First-principles data

Q: What does MACE-MPA-0 (machine-learned potential) give for Sn2PbSSeTe (I4mm)?
A: The E_mix (ref. Pb3SSeTe and Sn3SSeTe, both I4mm) is -10.96 meV atom⁻¹.